DFT results

oxygen monovacancy in the near-interface region of nitrogen-incorporated SiO2 on the 4H-SiC polar faces, nitrided SiO2/4H-SiC(000-1) interface 2 (C face), 4.3 Å into the a-SiO2, site coordinated by 2 Si / DFT-r2SCAN (remark: one site in one model; one charge is only metastable; the same calculation in HSE06 missed its lab check) / transition level above valence band of 4H-SiC (+1/0): -0.95 eV